| Crystal | Space group | System | Method | Remark | Substitution energy [eV] |
|---|---|---|---|---|---|
| 2H-NbSe2 | P63/mmc | Ge substituting for Se, 1 in 16 | MS0 | doubtful: it includes the strain energy of another functional's geometry | 2.52 |
| alpha-P3N5 | No. 15 | sulfur substitutional on nitrogen (site 3 of 3), 1 of 30 replaced | DFT (PBEsol) | doubtful: two programs disagree under PBEsol | 3.85 |
| cubic K2Pb2O3 | No. 199 | chlorine substitutional on oxygen, 1 of 12 replaced | DFT-LDA | doubtful: it includes the strain energy of another functional's geometry | 1.55 |
| tetragonal LiNi2P2 | No. 139 | magnesium substitutional on lithium, 1 of 5 replaced | r2SCAN meta-GGA | - | 0.22 |
| cubic Mn3Co8Si5 | No. 221 | nickel substitutional on manganese, 1 of 6 replaced | SevenNet-l3i5 (machine-learned potential) | - | 0.46 |
| hexagonal Nb3MnS6 | No. 182 | cadmium substitutional on manganese, 1 of 4 replaced | OFR2 | doubtful: it includes the strain energy of another functional's geometry | 0.67 |
| cubic TiCu2Al | No. 225 | cadmium substitutional on aluminum, 1 of 8 replaced | r2SCAN+SOC | - | 0.96 |
| tetradymite-type Sb2SeTe2 | - | chlorine substitutional on tellurium, 1 of 14 replaced | r2SCAN+D3(BJ) | doubtful | -0.34 |